{"formula": "Hg0.375Zn0.625S/AlAs0.6875P0.3125 on GaAs(110)", "xc": "HSE06 + SOC", "remark": "this method failed a lab check: barrier for electrons", "electron barrier from the first layer into the second [eV]": 0.729}
{"formula": "amorphous SiO2/largely crystalline HfO2 with a mixed oxide layer of 75% Te and 25% La", "xc": "r²SCAN with HSE06's opening", "remark": "a learned potential made the glass", "calculated slab gap [eV]": 3.932}
{"formula": "crystalline OsTc on amorphous HfO2 with 7 O/nm² between them", "xc": "r²SCAN with HSE06 band edges", "remark": "a learned potential made the glass; doubtful", "hole barrier [eV]": 2.47}
{"formula": "1L-Bi2Te3 supported on Pd(100)", "xc": "r²SCAN+rVV10", "remark": "the sheet didn't stay whole", "unrelaxed work of separation [J/m²]": 2.901, "spacing [Å]": 1.941, "work function of the contact [eV]": 5.151, "change of vacuum level on adding the sheet [eV]": -0.432}
{"formula": "TiIr3 in contact with AlGaAs2(001)", "xc": "r2SCAN", "interface energy [J/m²]": 0.77}
{"formula": "cubic ZrO2(111)/cubic GaN(110)", "xc": "r²SCAN+rVV10", "work of separation [J/m²]": 1.96, "shortest distance across [Å]": 1.87, "interface dipole [eV]": -0.18}
{"formula": "FeGe in contact with Ge(111)", "xc": "r²SCAN with HSE06 band edges", "electron barrier [eV]": 0.55, "hole barrier [eV]": 0.11}
{"formula": "amorphous Ta0.9Sr0.1O2.35/GaN", "xc": "r²SCAN with hybrid band edges", "remark": "a learned potential made the glass; this method failed a lab check: barrier for electrons", "electron barrier [eV]": 1.43}
{"formula": "KNbO3/LaSc0.5Y0.5O3 heterojunction (substrate: LaScO3(001))", "xc": "a dielectric-dependent hybrid + SOC", "hole barrier from the first layer into the second [eV]": 0.337, "calculated first layer's gap [eV]": 2.785, "calculated second layer's gap [eV]": 6.657}
{"formula": "1L-GaS/1L-PtSe2", "xc": "HSE06 with r²SCAN's spin-orbit shift", "calculated lower sheet's gap [eV]": 1.741, "calculated upper sheet's gap [eV]": 3.297}
{"formula": "Pt(111) bonded to WO2(100)", "xc": "r²SCAN+rVV10", "remark": "this method failed its lab check", "work of separation [J/m²]": 2.01, "work of adhesion (at most twice the metal's surface energy) [J/m²]": 2.01, "contact angle [degrees]": 92}
{"formula": "F-43m InP(111)B on P-3m1 Ge2Sb2Te5(0001)", "xc": "r²SCAN+rVV10 with HSE06 band edges", "valence offset (film less substrate) [eV]": -0.13, "conduction offset (film less substrate) [eV]": 0.92}
{"formula": "As-doped TiSi(001)/Si(111) interface (As on Si site)", "case": "0.49×10¹⁴ per cm²", "xc": "r2SCAN", "remark": "the contact is strongly strained; an idealized interface; this method failed its lab check", "segregation energy (from the interior of Si) [eV]": -1.11, "segregation energy (from the interior of TiSi) [eV]": -0.69}
{"formula": "B-doped TaSi2(10-10)/Si(001) interface (B on Si site)", "case": "0.56×10¹⁴ per cm²", "xc": "r2SCAN", "remark": "a nearly equal site gives another shift; the contact is strongly strained; the reference site may not be converged; an idealized interface; this method failed its lab check", "segregation energy (from the interior of Si) [eV]": -0.62, "segregation energy (from the interior of TaSi2) [eV]": -0.81}
{"formula": "LaAl0.5Sc0.5O3/NaNbO3 heterojunction (substrate: NaNbO3(001))", "xc": "a dielectric-dependent hybrid + SOC", "remark": "this method failed a lab check: barrier for electrons", "electron barrier from the first layer into the second [eV]": -2.997}
{"formula": "LaAl0.75Sc0.25O3/YInO3 heterojunction (substrate: SrTiO3(001))", "xc": "a dielectric-dependent hybrid + SOC", "remark": "this method failed a lab check: barrier for electrons", "electron barrier from the first layer into the second [eV]": -1.038}